Simulation summary

Compound; Space group; System; Theory; Remark; Result
the gas-phase ion-pair formation e⁻ + Si(NMe2)3(OiPr) → Si(NMe2)2(OiPr)⁺ + NMe2⁻ + e⁻; -; -; r²SCAN-D4//ωB97X-D3(BJ); not checked against measurements; thermochemical threshold energy at 0 K 8.77 eV
a-InGaZnO4 (low density, 4.75 g/cc); -; "O atom (bonded to 1 Ga and 2 Zn; to 1 In, 1 Ga and 2 Zn without the defect; 3.61 Å from the defect) at interstitial H (charge -1; as a hydroxyl; nearest metals Ga at 2.3 Å, Zn at 2.5 Å, Ga at 2.7 Å, Ga at 2.8 Å and Zn at 3.0 Å)"; r²SCAN; "not checked against measurements; a learned potential made the glass; it may ionize in a larger cell; metals trap two of the electrons, and in HSE06 such forms are almost never as stable as charge +1; includes a lasting rearrangement of the glass; without the cell's charged background, about 0.2 eV higher per unit of positive charge; with the core hole its sign may differ"; "initial-state O 1s binding-energy shift (relative to its element's mean in the defect-free film) -0.76 eV; initial-state O 1s binding-energy shift (relative to the same atom without the defect) -0.54 eV"
NiSb2; Pnnm; r2SCAN structure, axes c < a < b; r²SCAN + Boltzmann transport with a constant mean free path; "this method missed its lab check; the mean Hall coefficient's sign depends on the scattering that is assumed; the bands' parts of the mean Hall coefficient nearly cancel, so unequal scattering could change even its sign"; "ordinary weak-field Hall coefficient at 295 K (negative if electron-like) (field along a) -1.10 ×10⁻¹⁰ m³/C; ordinary weak-field Hall coefficient at 295 K (negative if electron-like) (field along b) 1.70 ×10⁻¹⁰ m³/C; ordinary weak-field Hall coefficient at 295 K (negative if electron-like) (field along c) -2.60 ×10⁻¹⁰ m³/C; ordinary weak-field Hall coefficient at 295 K (negative if electron-like) (averaged over directions) -0.668 ×10⁻¹⁰ m³/C"
O2 on clean Cu(100); -; not dissociated, surface concentration 0.99E14 cm-2; RPBE; -; shortest bond from adsorbate O to surface Cu 1.99 Å